DFT results

At the revPBE0+SOC level, GaAl4N5 in Immm shows a calculated band gap of 5.4 eV.